With GGA-PBE, we obtain for rhombohedral ordered Ga0.2Al0.8N (R3m, #160) a Voigt–Reuss–Hill shear modulus of 116.4 GPa, an aggregate Young's modulus Y (VRH) of 289.9 GPa, an elastic modulus C11 of 382.9 GPa and an elastic modulus C12 of 110.4 GPa.

With Stillinger-Weber (force field), we obtain for Cd4TeSe2S (P-42m) a Voigt–Reuss–Hill shear modulus of 29.40 GPa, an aggregate Young's modulus Y (VRH) of 74.26 GPa, a highest phonon frequency at q = 0 for the cell used in the calculation of 341.0 cm^-1, a ΔE_mix vs. P-43m Cd4Se3S and P-43m Cd4Te3S of 10.78 meV per atom, a ν_H of 0.263 and an isotropic aggregate V_P of 4.039 km s⁻¹.